Li5B2H2 (P-6m2) by DFT-r2SCAN => magnetic moment 0.0 μB/atom
PbSiTe3 (Cmc2_1) by r2SCAN+rVV10 => frequency of the lowest-lying optic mode at the zone centre -31 cm-1, max. Gamma-point phonon frequency (incl. LO/TO splitting) 385 cm-1
NaZnP (P4/nmm) by a calculation of effective masses (r2SCAN on HSE06's structure, without spin-orbit coupling) => mean hole effective mass m_h* 0.47 m_0, electron DOS mass 0.51 m_0, electron effective mass in the lightest direction 0.19 m_0, m*_e along the heaviest axis 4.62 m_0, energy separation to the next conduction band at the CBM 0.46 eV, m*_DOS,h 2.04 m_0
PbMgF6 (R-3) by r2SCAN+rVV10 (remark: without LO-TO splitting) => highest phonon wavenumber at q = 0 (without LO–TO splitting) 564 cm-1